formula; symmetry; functional; average DOS within approximately ±0.2 eV of the Fermi level [states/eV per atom]
Pt8Hf; #139; r2SCAN-L; 0.953